Calculated properties

r2SCAN+rVV10 with HSE06 band edges predicts that WSe₂ monolayer contacted by Sb(0001) (remark: this method failed a lab check: a barrier's change between two contacts, against spectra) has an electron barrier of 0.627 eV and a hole barrier of 1.12 eV.
r2SCAN+rVV10 with HSE06 band edges predicts that a PtSeTe/WTeSe heterobilayer has an electron barrier from the lower sheet into the upper of 0.160 eV.
r2SCAN+rVV10 predicts that a film of LiBr(100) on K₂HgO₂(001) has a work of separation of 0.244 J/m², a shortest distance across of 3.33 Å and an interface dipole of 0.856 eV.
r2SCAN+rVV10 with HSE06 band edges gives Pm-3m PrB6(111) on R-3m YOF(0001) (remark: this method failed a lab check: a barrier's change between two metals on one substrate; 4f levels left out) an electron barrier of 2.33 eV and a hole barrier of 4.33 eV.
r2SCAN+rVV10 gives a film of LiI(110) on LuNiSb(110), fit 3 a work of separation of 1.23 J/m², a shortest distance across of 2.71 Å and an interface dipole of -0.619 eV.
r2SCAN+rVV10 gives V(110) on MgO(110) (rock salt structure) (remark: this method failed a lab check: a work of adhesion's change between two substrates) a work of separation of 3.02 J/m², a work of adhesion (at most twice the metal's surface energy) of 3.02 J/m² and a contact angle of 88.1 degrees.
a dielectric-dependent hybrid with spin–orbit coupling gives the interface of La₀.₅Bi₀.₅Al₀.₂₅Sc₀.₇₅O₃ with KTaO₃ (substrate: SrTiO₃(001)) a hole barrier from the first layer into the second of 1.21 eV, a calculated first layer's gap of 3.63 eV and a calculated second layer's gap of 3.85 eV.
r2SCAN with HSE06 band edges gives Ir₃Ti in contact with a-Al₂O₃ (remark: a learned potential made the glass; doubtful) a hole barrier of 3.71 eV.
r2SCAN+rVV10 predicts that P63/mmc Zr2InN(0001) on P42/mnm GeO2(100) has a shortest distance across of 2.09 Å and an interface dipole of -1.09 eV.
r2SCAN+rVV10 predicts that a film of Na(100) on GaSb(100), fit 2 has a shortest distance across of 2.82 Å and an interface dipole of -1.86 eV.
r2SCAN+rVV10 gives a film of RbLuO₂(10-14) on RbDyO₂(10-14) a work of separation of 1.57 J/m², a shortest distance across of 2.24 Å and an interface dipole of 0.198 eV.
r2SCAN+rVV10 with HSE06 band edges predicts that a film of NaCl(100) on BaAu₂P₄(111), fit 2 has a valence offset (film less substrate) of -4.00 eV and a conduction offset (film less substrate) of 1.92 eV.
HSE06 with spin–orbit coupling gives the interface of Si₁₋ₓGeₓ (x = 0.8125) with Si₁₋ₓSnₓ (x = 0.125) (substrate: Si₀.₈₇₅Sn₀.₁₂₅(001)) an electron barrier from the first layer into the second of -0.406 eV, a hole barrier from the first layer into the second of 0.361 eV, a calculated first layer's gap of 0.874 eV and a calculated second layer's gap of 0.829 eV.
r2SCAN with HSE06 band edges predicts that the InP(110)–Cd interface (remark: this method failed a lab check: a barrier's change between two contacts on one III–V crystal; this method failed a lab check: a barrier's change between two nitrides or other such compounds on Si or Ge) has an electron barrier of 0.550 eV and a hole barrier of 0.786 eV.
r²SCAN gives a-Ba₀.₅Ti₀.₅O₀.₉₁N₀.₃₉ on top of 4H-SiC (remark: a learned potential made the glass) an insulator density of 4.43 g/cm³ and an insulator's optical permittivity of 4.21.
r2SCAN+rVV10 gives P4/mcc TaTe4(110) on F-43m ZnS(110) a shortest distance across of 2.75 Å and an interface dipole of -1.14 eV.
r2SCAN+rVV10 with HSE06 band edges gives AlGaN₂(100) [wurtzite (11-20)] contacted by ScPd₃(111) (remark: this method failed a lab check: a barrier's change between two metals on one substrate) an electron barrier of 2.07 eV and a hole barrier of 2.32 eV.
r2SCAN+rVV10 with HSE06 band edges predicts that R-3c TeO3(01-12) on P63mc ZnO(10-10) has a valence offset (film less substrate) of -1.89 eV and a conduction offset (film less substrate) of -1.27 eV.
r2SCAN+rVV10 with HSE06 band edges predicts that a film of AlN(0001)A on RuAs₂(010), fit 2 has a valence offset (film less substrate) of -1.56 eV and a conduction offset (film less substrate) of 3.09 eV.
r2SCAN+rVV10 with HSE06 band edges gives a film of KCl(110) on TmNiSb(110), fit 2 (remark: 4f levels left out) a valence offset (film less substrate) of -5.63 eV and a conduction offset (film less substrate) of 0.582 eV.
r2SCAN+rVV10 predicts that a film of TiO₂(100) (P4₂/mnm) on BaSnO₃(100) has a work of separation of 1.25 J/m², a shortest distance across of 1.93 Å and an interface dipole of 1.64 eV.
r2SCAN+rVV10 predicts that I-4 Cu2ZnGeTe4(001) on Imma Zn2SnO4(001) [spinel (100)] has a work of separation of 1.19 J/m², a shortest distance across of 1.78 Å and an interface dipole of 1.20 eV.
HSE06 with spin–orbit coupling gives the interface of HgₓCd₁₋ₓTe (x = 0.6875) with HgₓCd₁₋ₓTe (x = 0.5625) (substrate: CdTe(001)) an electron barrier from the first layer into the second of 0.152 eV, a hole barrier from the first layer into the second of 0.0587 eV, a calculated first layer's gap of 0.105 eV and a calculated second layer's gap of 0.315 eV.
r2SCAN+rVV10 predicts that a film of WSe₂(0001) on AlPO₄(0001) has a work of separation of 0.302 J/m², a shortest distance across of 2.85 Å and an interface dipole of -0.718 eV.